Relaxed structures from a DFT study of the etch step *AlF + *O + HF(g) + HF(g) → *AlF-F + *O-H + HF(g) (HF splitting its H-F bond over AlF and O, with a second HF as the proton's relay) on amorphous Al2O3 with 7.2 F per nm²

They can include metastable forms, forms that only their symmetry keeps from distorting, and reference structures, such as a clean host or a free molecule. Many lattices were held, and may come from another functional. Learned potentials proposed many of the starting structures, and made any amorphous part.

A slab (36 Al, 10 F, 8 H and 53 O atoms), relaxed in r2SCAN+rVV10 with the first 52 atoms held:
107
Lattice="10.3634 0 0 -0.0736 10.699 0 0 0 27.5" pbc="T T F"
H 0.559 4.656 6
H 9.607 0.713 6.199
H 5.632 10.403 6.731
O 0.467 5.129 6.829
O 9.748 10.666 6.761
H 9.216 6.821 7.071
O 5.081 10.394 7.52
H 5.85 3.325 7.611
H 1.074 0.032 7.696
O 8.667 6.339 7.703
O 9.895 2.857 7.856
O 7.309 9.059 7.923
O 7.394 1.112 8.008
O 5.21 2.731 8.013
O 2.407 3.369 8.13
Al 9.449 4.684 8.081
Al 1.776 5.05 8.104
O 2.843 6.349 8.106
Al 8.641 10.293 8.097
O 1.708 0.529 8.281
Al 1.059 2.227 8.485
Al 5.694 1.061 8.626
O 7.882 4.029 8.639
O 9.609 8.793 8.656
Al 8.473 2.212 8.85
Al 5.698 9.097 8.78
Al 8.071 7.672 8.858
O 3.776 9.044 9.201
Al 3.864 3.176 9.336
O 0.419 4.942 9.326
O 9.387 0.712 9.424
Al 3.141 7.388 9.432
O 4.031 1.361 9.509
O 6.329 7.542 9.528
Al 2.936 10.63 9.5
O 5.972 10.427 9.972
Al 6.879 4.149 10.114
O 0.801 2.328 10.245
O 5.134 4.168 10.174
Al 10.305 8.272 10.16
O 1.593 7.613 10.329
O 9.011 7.104 10.36
O 7.605 2.534 10.503
O 2.728 4.054 10.619
Al 0.226 0.58 10.739
O 4.096 6.629 10.674
Al 0.954 4.024 10.781
O 1.936 10.629 10.955
O 7.274 5.504 11.122
Al 5.875 6.843 11.183
O 9.971 9.604 11.252
Al 4.009 4.947 11.604
Al 8.887 5.941 11.707
Al 5.9 10.084 11.685
O 10.063 4.585 11.882
Al 8.14 1.829 12.026
Al 1.97 7.229 12.041
O 9.809 1.266 12.211
O 6.34 8.387 12.241
O 6.994 0.582 12.5
O 2.475 5.623 12.523
O 5.214 5.721 12.641
O 0.296 7.427 12.653
Al 2.584 10.406 12.69
O 4.459 10.535 12.673
Al 10.073 9.12 12.904
O 2.753 8.525 12.966
O 8.048 3.205 13.109
O 2.307 1.412 13.339
O 5.237 2.444 13.342
O 8.622 5.909 13.49
O 0.89 10.183 13.579
Al 0.449 1.204 13.726
Al 9.531 4.305 13.729
Al 5.694 0.668 13.92
F 0.402 2.999 13.918
Al 7.055 8.487 14.016
O 8.831 8.523 13.954
Al 3.602 2.325 14.075
Al 6.633 3.24 14.127
Al 2.252 5.229 14.268
Al 5.143 5.995 14.379
Al 9.909 6.936 14.362
O 0.541 5.425 14.486
O 3.212 3.878 14.562
Al 2.729 8.135 14.715
O 6.645 10.073 14.706
O 3.456 6.528 14.841
O 6.464 7.081 14.881
O 9.476 1.166 14.977
O 6.136 4.653 14.958
F 4.293 1.042 15.093
F 1.036 7.872 15.144
O 6.776 1.775 15.261
O 8.69 4.043 15.4
Al 7.578 5.602 15.621
F 3.422 9.353 15.562
Al 8.027 0.31 15.695
F 8.977 6.701 15.877
H 6.383 2.126 16.112
Al 9.432 2.605 16.124
F 8.397 9.731 16.652
F 0.565 2.863 16.767
F 8.375 1.629 17.109
F 7.108 5.364 17.249
F 5.996 3.141 17.357
H 6.393 4.027 17.383

A slab (36 Al, 10 F, 8 H and 53 O atoms), relaxed in r2SCAN+rVV10 with the first 52 atoms held:
107
Lattice="10.3634 0 0 -0.0736 10.699 0 0 0 27.5" pbc="T T F"
H 0.559 4.656 6
H 9.607 0.713 6.199
H 5.632 10.403 6.731
O 0.467 5.129 6.829
O 9.748 10.666 6.761
H 9.216 6.821 7.071
O 5.081 10.394 7.52
H 5.85 3.325 7.611
H 1.074 0.032 7.696
O 8.667 6.339 7.703
O 9.895 2.857 7.856
O 7.309 9.059 7.923
O 7.394 1.112 8.008
O 5.21 2.731 8.013
O 2.407 3.369 8.13
Al 9.449 4.684 8.081
Al 1.776 5.05 8.104
O 2.843 6.349 8.106
Al 8.641 10.293 8.097
O 1.708 0.529 8.281
Al 1.059 2.227 8.485
Al 5.694 1.061 8.626
O 7.882 4.029 8.639
O 9.609 8.793 8.656
Al 8.473 2.212 8.85
Al 5.698 9.097 8.78
Al 8.071 7.672 8.858
O 3.776 9.044 9.201
Al 3.864 3.176 9.336
O 0.419 4.942 9.326
O 9.387 0.712 9.424
Al 3.141 7.388 9.432
O 4.031 1.361 9.509
O 6.329 7.542 9.528
Al 2.936 10.63 9.5
O 5.972 10.427 9.972
Al 6.879 4.149 10.114
O 0.801 2.328 10.245
O 5.134 4.168 10.174
Al 10.305 8.272 10.16
O 1.593 7.613 10.329
O 9.011 7.104 10.36
O 7.605 2.534 10.503
O 2.728 4.054 10.619
Al 0.226 0.58 10.739
O 4.096 6.629 10.674
Al 0.954 4.024 10.781
O 1.936 10.629 10.955
O 7.274 5.504 11.122
Al 5.875 6.843 11.183
O 9.971 9.604 11.252
Al 4.009 4.947 11.604
Al 8.879 5.938 11.709
Al 5.888 10.098 11.679
O 10.07 4.6 11.893
Al 8.13 1.847 12.046
Al 1.992 7.234 12.039
O 9.807 1.268 12.226
O 6.341 8.387 12.206
O 7.008 0.565 12.473
O 2.486 5.624 12.531
O 5.217 5.722 12.64
O 0.308 7.432 12.65
Al 2.596 10.426 12.686
O 4.459 10.55 12.661
Al 10.082 9.134 12.9
O 2.769 8.528 12.973
O 8.046 3.246 13.114
O 2.289 1.428 13.324
O 5.2 2.503 13.285
O 8.616 5.905 13.529
O 0.902 10.178 13.589
Al 0.444 1.195 13.747
Al 9.543 4.284 13.726
Al 5.736 0.703 13.925
Al 7.057 8.492 13.938
O 8.84 8.523 13.94
F 0.397 2.99 13.959
Al 3.603 2.33 14.05
Al 6.615 3.187 14.177
Al 2.267 5.223 14.273
Al 9.967 6.95 14.337
Al 5.151 5.971 14.377
O 0.555 5.425 14.472
O 3.196 3.864 14.609
Al 2.765 8.136 14.716
O 6.616 10.005 14.695
O 3.476 6.521 14.848
O 6.489 7.079 14.808
F 4.269 1.03 15.045
O 9.501 1.14 15.037
O 6.168 4.656 14.994
O 6.803 1.698 15.058
F 1.065 7.871 15.142
O 8.715 4.086 15.419
Al 7.655 5.644 15.387
Al 7.897 0.421 15.634
F 3.431 9.312 15.637
F 9.033 6.759 15.847
Al 9.392 2.609 16.141
F 8.24 9.841 16.738
F 0.477 2.888 16.88
F 8.268 1.687 17.095
F 7.177 5.874 17.155
H 7.724 8.805 17.373
H 7.27 6.868 17.498
F 7.326 8.048 17.932

A slab (36 Al, 10 F, 8 H and 53 O atoms), relaxed in r2SCAN+rVV10 with the first 52 atoms held:
107
Lattice="10.3634 0 0 -0.0736 10.699 0 0 0 27.5" pbc="T T F"
H 0.559 4.656 6
H 9.607 0.713 6.199
H 5.632 10.403 6.731
O 0.467 5.129 6.829
O 9.748 10.666 6.761
H 9.216 6.821 7.071
O 5.081 10.394 7.52
H 5.85 3.325 7.611
H 1.074 0.032 7.696
O 8.667 6.339 7.703
O 9.895 2.857 7.856
O 7.309 9.059 7.923
O 7.394 1.112 8.008
O 5.21 2.731 8.013
O 2.407 3.369 8.13
Al 9.449 4.684 8.081
Al 1.776 5.05 8.104
O 2.843 6.349 8.106
Al 8.641 10.293 8.097
O 1.708 0.529 8.281
Al 1.059 2.227 8.485
Al 5.694 1.061 8.626
O 7.882 4.029 8.639
O 9.609 8.793 8.656
Al 8.473 2.212 8.85
Al 5.698 9.097 8.78
Al 8.071 7.672 8.858
O 3.776 9.044 9.201
Al 3.864 3.176 9.336
O 0.419 4.942 9.326
O 9.387 0.712 9.424
Al 3.141 7.388 9.432
O 4.031 1.361 9.509
O 6.329 7.542 9.528
Al 2.936 10.63 9.5
O 5.972 10.427 9.972
Al 6.879 4.149 10.114
O 0.801 2.328 10.245
O 5.134 4.168 10.174
Al 10.305 8.272 10.16
O 1.593 7.613 10.329
O 9.011 7.104 10.36
O 7.605 2.534 10.503
O 2.728 4.054 10.619
Al 0.226 0.58 10.739
O 4.096 6.629 10.674
Al 0.954 4.024 10.781
O 1.936 10.629 10.955
O 7.274 5.504 11.122
Al 5.875 6.843 11.183
O 9.971 9.604 11.252
Al 4.009 4.947 11.604
Al 8.876 5.944 11.703
Al 5.904 10.095 11.684
O 10.066 4.609 11.879
Al 8.14 1.845 12.039
Al 1.99 7.243 12.04
O 9.814 1.258 12.235
O 6.349 8.371 12.198
O 7.03 0.561 12.479
O 2.481 5.632 12.52
O 5.218 5.71 12.641
O 0.309 7.443 12.656
Al 2.61 10.426 12.691
O 4.472 10.549 12.666
Al 10.086 9.14 12.903
O 2.772 8.533 12.974
O 8.066 3.234 13.115
O 2.321 1.426 13.348
O 5.266 2.458 13.34
O 8.624 5.923 13.515
O 0.904 10.188 13.593
Al 9.552 4.298 13.699
Al 0.469 1.209 13.754
Al 5.749 0.692 13.943
F 0.419 3.005 13.884
Al 7.056 8.431 13.926
O 8.844 8.543 13.959
Al 3.644 2.325 14.068
Al 6.683 3.147 14.229
Al 2.274 5.227 14.26
Al 9.974 6.955 14.349
Al 5.141 5.912 14.384
O 3.282 3.904 14.535
O 0.564 5.428 14.464
O 6.619 9.959 14.637
Al 2.774 8.135 14.719
O 3.478 6.518 14.85
O 6.483 7.034 14.81
O 6.189 4.62 15.006
F 4.297 1.027 15.077
O 9.525 1.176 15.079
O 6.874 1.659 15.133
F 1.072 7.873 15.145
O 8.751 4.095 15.384
Al 7.662 5.647 15.395
Al 7.943 0.301 15.493
F 3.433 9.329 15.62
F 9.022 6.751 15.848
Al 9.535 2.68 16.122
F 0.748 2.935 16.568
F 8.178 10.218 16.91
F 7.233 5.643 17.184
F 8.548 2.306 17.478
H 6.95 4.723 17.611
H 7.469 2.977 17.855
F 6.691 3.59 18.082

A slab (36 Al, 9 F, 7 H and 53 O atoms), relaxed in r2SCAN+rVV10 with the first 52 atoms held:
105
Lattice="10.3634 0 0 -0.0736 10.699 0 0 0 27.5" pbc="T T F"
H 0.559 4.656 6
H 9.607 0.713 6.199
H 5.632 10.403 6.731
O 0.467 5.129 6.829
O 9.748 10.666 6.761
H 9.216 6.821 7.071
O 5.081 10.394 7.52
H 5.85 3.325 7.611
H 1.074 0.032 7.696
O 8.667 6.339 7.703
O 9.895 2.857 7.856
O 7.309 9.059 7.923
O 7.394 1.112 8.008
O 5.21 2.731 8.013
O 2.407 3.369 8.13
Al 9.449 4.684 8.081
Al 1.776 5.05 8.104
O 2.843 6.349 8.106
Al 8.641 10.293 8.097
O 1.708 0.529 8.281
Al 1.059 2.227 8.485
Al 5.694 1.061 8.626
O 7.882 4.029 8.639
O 9.609 8.793 8.656
Al 8.473 2.212 8.85
Al 5.698 9.097 8.78
Al 8.071 7.672 8.858
O 3.776 9.044 9.201
Al 3.864 3.176 9.336
O 0.419 4.942 9.326
O 9.387 0.712 9.424
Al 3.141 7.388 9.432
O 4.031 1.361 9.509
O 6.329 7.542 9.528
Al 2.936 10.63 9.5
O 5.972 10.427 9.972
Al 6.879 4.149 10.114
O 0.801 2.328 10.245
O 5.134 4.168 10.174
Al 10.305 8.272 10.16
O 1.593 7.613 10.329
O 9.011 7.104 10.36
O 7.605 2.534 10.503
O 2.728 4.054 10.619
Al 0.226 0.58 10.739
O 4.096 6.629 10.674
Al 0.954 4.024 10.781
O 1.936 10.629 10.955
O 7.274 5.504 11.122
Al 5.875 6.843 11.183
O 9.971 9.604 11.252
Al 4.009 4.947 11.604
Al 8.892 5.939 11.67
Al 5.865 10.077 11.688
O 10.034 4.563 11.855
Al 8.087 1.81 12.029
Al 2.012 7.257 12.05
O 9.779 1.283 12.214
O 6.324 8.37 12.229
O 6.976 0.553 12.468
O 2.459 5.621 12.56
O 5.207 5.72 12.651
O 0.358 7.435 12.708
Al 2.586 10.455 12.692
O 4.436 10.567 12.654
Al 10.103 9.144 12.909
O 2.779 8.551 12.982
O 7.908 3.226 13.062
O 2.265 1.476 13.315
O 5.153 2.513 13.313
O 8.731 5.918 13.446
Al 9.308 4.203 13.604
O 0.896 10.226 13.578
Al 0.433 1.258 13.73
F 0.345 3.108 13.85
Al 5.724 0.694 13.942
O 8.845 8.529 13.929
Al 7.064 8.491 14
Al 3.578 2.328 14.097
Al 6.547 3.192 14.223
Al 2.399 5.256 14.3
Al 5.22 6.01 14.388
Al 9.889 7.003 14.361
O 3.14 3.828 14.716
Al 2.767 8.172 14.732
O 6.59 10.013 14.683
O 0.681 5.492 14.755
O 3.531 6.563 14.841
O 6.548 7.061 14.866
O 9.522 1.251 15.021
O 6.12 4.653 15.044
F 4.247 1.014 15.056
O 6.803 1.696 15.066
F 1.063 7.923 15.145
O 8.685 4.113 15.344
H 0.471 5.049 15.604
F 3.432 9.348 15.644
Al 7.919 0.426 15.66
Al 7.548 5.604 15.757
F 9.026 6.697 15.865
Al 9.373 2.675 16.135
F 8.376 9.877 16.62
F 0.47 3.248 16.699
F 8.304 1.776 17.119
F 7.228 5.559 17.377

A slab (36 Al, 9 F, 7 H and 53 O atoms), relaxed in r2SCAN+rVV10 with the first 52 atoms held:
105
Lattice="10.3634 0 0 -0.0736 10.699 0 0 0 27.5" pbc="T T F"
H 0.559 4.656 6
H 9.607 0.713 6.199
H 5.632 10.403 6.731
O 0.467 5.129 6.829
O 9.748 10.666 6.761
H 9.216 6.821 7.071
O 5.081 10.394 7.52
H 5.85 3.325 7.611
H 1.074 0.032 7.696
O 8.667 6.339 7.703
O 9.895 2.857 7.856
O 7.309 9.059 7.923
O 7.394 1.112 8.008
O 5.21 2.731 8.013
O 2.407 3.369 8.13
Al 9.449 4.684 8.081
Al 1.776 5.05 8.104
O 2.843 6.349 8.106
Al 8.641 10.293 8.097
O 1.708 0.529 8.281
Al 1.059 2.227 8.485
Al 5.694 1.061 8.626
O 7.882 4.029 8.639
O 9.609 8.793 8.656
Al 8.473 2.212 8.85
Al 5.698 9.097 8.78
Al 8.071 7.672 8.858
O 3.776 9.044 9.201
Al 3.864 3.176 9.336
O 0.419 4.942 9.326
O 9.387 0.712 9.424
Al 3.141 7.388 9.432
O 4.031 1.361 9.509
O 6.329 7.542 9.528
Al 2.936 10.63 9.5
O 5.972 10.427 9.972
Al 6.879 4.149 10.114
O 0.801 2.328 10.245
O 5.134 4.168 10.174
Al 10.305 8.272 10.16
O 1.593 7.613 10.329
O 9.011 7.104 10.36
O 7.605 2.534 10.503
O 2.728 4.054 10.619
Al 0.226 0.58 10.739
O 4.096 6.629 10.674
Al 0.954 4.024 10.781
O 1.936 10.629 10.955
O 7.274 5.504 11.122
Al 5.875 6.843 11.183
O 9.971 9.604 11.252
Al 4.009 4.947 11.604
Al 8.887 5.93 11.694
Al 5.887 10.116 11.685
O 10.066 4.573 11.88
Al 1.987 7.246 12.042
Al 8.13 1.88 12.073
O 9.801 1.282 12.216
O 6.319 8.389 12.209
O 6.996 0.606 12.467
O 2.467 5.626 12.527
O 5.213 5.705 12.653
O 0.312 7.434 12.658
Al 2.606 10.424 12.684
O 4.455 10.586 12.653
Al 10.07 9.124 12.903
O 2.776 8.53 12.977
O 8.069 3.244 13.227
O 2.303 1.433 13.328
O 5.219 2.547 13.331
O 8.643 5.892 13.467
O 0.907 10.175 13.56
Al 0.463 1.192 13.712
Al 9.549 4.291 13.705
Al 5.743 0.738 13.931
F 0.429 2.994 13.912
Al 7.015 8.505 13.945
O 8.802 8.497 13.921
Al 3.603 2.347 14.063
Al 6.607 3.214 14.255
Al 2.241 5.24 14.268
Al 9.879 6.936 14.32
Al 5.081 5.949 14.376
O 0.527 5.424 14.522
O 3.229 3.91 14.587
O 6.567 10.025 14.647
Al 2.698 8.155 14.727
O 3.421 6.537 14.854
O 6.327 7.166 14.871
O 9.543 1.068 15.005
F 4.278 1.06 15.057
O 6.84 1.705 15.099
O 6.216 4.718 15.071
F 0.993 7.867 15.139
Al 7.889 0.34 15.64
O 9.03 3.96 15.609
F 3.327 9.364 15.629
Al 7.277 5.97 15.843
F 8.914 6.662 15.853
H 9.628 4.583 16.058
Al 9.579 2.334 16.237
F 8.274 9.74 16.585
F 0.682 2.67 16.91
F 8.353 1.573 17.145
F 7.041 5.819 17.46

A slab (36 Al, 9 F, 7 H and 53 O atoms), relaxed in r2SCAN+rVV10 with the first 52 atoms held:
105
Lattice="10.3634 0 0 -0.0736 10.699 0 0 0 27.5" pbc="T T F"
H 0.559 4.656 6
H 9.607 0.713 6.198
H 5.632 10.403 6.731
O 0.467 5.129 6.828
O 9.748 10.666 6.761
H 9.216 6.821 7.071
O 5.081 10.394 7.52
H 5.85 3.325 7.611
H 1.074 0.032 7.696
O 8.667 6.339 7.703
O 9.895 2.857 7.856
O 7.309 9.059 7.923
O 7.394 1.112 8.008
O 5.21 2.731 8.013
O 2.407 3.369 8.13
Al 9.449 4.684 8.081
Al 1.776 5.05 8.104
O 2.843 6.349 8.106
Al 8.641 10.293 8.097
O 1.708 0.529 8.281
Al 1.059 2.227 8.485
Al 5.694 1.061 8.626
O 7.882 4.029 8.639
O 9.609 8.793 8.656
Al 8.473 2.212 8.85
Al 5.698 9.097 8.78
Al 8.071 7.672 8.858
O 3.776 9.044 9.201
Al 3.864 3.176 9.336
O 0.419 4.942 9.326
O 9.387 0.712 9.424
Al 3.141 7.388 9.432
O 4.031 1.361 9.509
O 6.329 7.542 9.528
Al 2.936 10.63 9.5
O 5.972 10.427 9.972
Al 6.879 4.149 10.114
O 0.801 2.328 10.245
O 5.134 4.168 10.174
Al 10.305 8.272 10.16
O 1.593 7.613 10.329
O 9.011 7.104 10.36
O 7.605 2.534 10.503
O 2.728 4.054 10.619
Al 0.226 0.58 10.739
O 4.096 6.629 10.674
Al 0.954 4.024 10.782
O 1.936 10.629 10.955
O 7.274 5.504 11.122
Al 5.875 6.843 11.183
O 9.971 9.604 11.252
Al 4.009 4.947 11.604
Al 8.892 5.923 11.684
Al 5.878 10.126 11.678
O 10.072 4.577 11.881
Al 1.973 7.248 12.049
Al 8.135 1.865 12.052
O 9.807 1.278 12.217
O 6.338 8.4 12.183
O 7.006 0.589 12.47
O 2.458 5.628 12.523
O 5.207 5.707 12.681
O 0.308 7.444 12.673
Al 2.602 10.436 12.685
O 4.454 10.59 12.658
Al 10.079 9.128 12.911
O 2.764 8.534 12.991
O 8.052 3.256 13.137
O 2.305 1.457 13.331
O 5.244 2.549 13.33
O 8.616 5.917 13.44
O 0.912 10.19 13.571
Al 0.457 1.209 13.723
Al 9.511 4.303 13.724
Al 5.756 0.747 13.937
F 0.412 3.012 13.929
O 8.798 8.509 13.935
Al 7.028 8.553 13.885
Al 3.625 2.364 14.048
Al 6.658 3.224 14.232
Al 2.201 5.228 14.261
Al 9.833 6.925 14.345
Al 5.025 5.869 14.423
O 3.316 3.966 14.533
O 0.495 5.431 14.512
Al 2.67 8.133 14.733
O 6.582 10.035 14.666
O 3.364 6.509 14.884
O 5.999 7.39 14.851
O 9.538 1.1 15.007
F 4.269 1.062 15.051
O 6.831 1.718 15.1
O 6.286 4.763 15.079
F 0.966 7.89 15.162
O 8.816 3.934 15.488
H 5.625 7.951 15.553
Al 7.916 0.398 15.669
F 3.476 9.227 15.66
F 8.783 6.633 15.845
Al 7.749 5.208 16.067
Al 9.558 2.471 16.169
F 8.226 9.806 16.655
F 0.703 2.754 16.776
F 8.386 1.664 17.132
F 7.315 5.279 17.646

A slab (36 Al, 9 F, 7 H and 53 O atoms), relaxed in r2SCAN+rVV10 with the first 52 atoms held:
105
Lattice="10.3634 0 0 -0.0736 10.699 0 0 0 27.5" pbc="T T F"
H 0.559 4.656 6
H 9.607 0.713 6.199
H 5.632 10.403 6.731
O 0.467 5.129 6.829
O 9.748 10.666 6.761
H 9.216 6.821 7.071
O 5.081 10.394 7.52
H 5.85 3.325 7.611
H 1.074 0.032 7.696
O 8.667 6.339 7.703
O 9.895 2.857 7.856
O 7.309 9.059 7.923
O 7.394 1.112 8.008
O 5.21 2.731 8.013
O 2.407 3.369 8.13
Al 9.449 4.684 8.081
Al 1.776 5.05 8.104
O 2.843 6.349 8.106
Al 8.641 10.293 8.097
O 1.708 0.529 8.281
Al 1.059 2.227 8.485
Al 5.694 1.061 8.626
O 7.882 4.029 8.639
O 9.609 8.793 8.656
Al 8.473 2.212 8.85
Al 5.698 9.097 8.78
Al 8.071 7.672 8.858
O 3.776 9.044 9.201
Al 3.864 3.176 9.336
O 0.419 4.942 9.326
O 9.387 0.712 9.424
Al 3.141 7.388 9.432
O 4.031 1.361 9.509
O 6.329 7.542 9.528
Al 2.936 10.63 9.5
O 5.972 10.427 9.972
Al 6.879 4.149 10.114
O 0.801 2.328 10.245
O 5.134 4.168 10.174
Al 10.305 8.272 10.16
O 1.593 7.613 10.329
O 9.011 7.104 10.36
O 7.605 2.534 10.503
O 2.728 4.054 10.619
Al 0.226 0.58 10.739
O 4.096 6.629 10.674
Al 0.954 4.024 10.781
O 1.936 10.629 10.955
O 7.274 5.504 11.122
Al 5.875 6.843 11.183
O 9.971 9.604 11.252
Al 4.009 4.947 11.604
Al 8.892 5.931 11.693
Al 5.897 10.08 11.68
O 10.06 4.57 11.879
Al 8.134 1.84 12.031
Al 1.971 7.235 12.044
O 9.803 1.272 12.213
O 6.33 8.386 12.239
O 6.988 0.587 12.493
O 2.472 5.625 12.525
O 5.214 5.703 12.658
O 0.303 7.438 12.657
Al 2.577 10.411 12.691
O 4.456 10.549 12.664
Al 10.073 9.123 12.905
O 2.753 8.534 12.968
O 8.031 3.212 13.122
O 2.299 1.421 13.336
O 5.234 2.475 13.341
O 8.629 5.923 13.454
O 0.882 10.194 13.583
Al 0.435 1.214 13.731
Al 9.507 4.323 13.743
Al 5.696 0.68 13.888
F 0.373 3.001 13.945
O 8.822 8.537 13.95
Al 7.047 8.473 14.014
Al 3.594 2.339 14.06
Al 6.622 3.289 14.148
Al 2.238 5.234 14.271
Al 5.134 5.993 14.402
Al 9.888 6.935 14.354
O 0.525 5.425 14.488
O 3.186 3.876 14.581
Al 2.717 8.14 14.718
O 6.636 10.071 14.698
O 3.441 6.532 14.845
O 6.448 7.082 14.886
O 9.452 1.168 14.984
F 4.3 1.062 15.087
O 6.093 4.651 15.051
F 1.026 7.877 15.141
O 6.756 1.769 15.232
O 8.638 4.051 15.415
F 3.402 9.37 15.557
Al 8.035 0.267 15.677
Al 7.528 5.611 15.766
F 8.965 6.705 15.858
H 6.239 1.931 16.038
Al 9.372 2.608 16.139
F 8.407 9.708 16.651
F 0.49 2.849 16.818
F 8.289 1.617 17.097
F 7.137 5.552 17.375
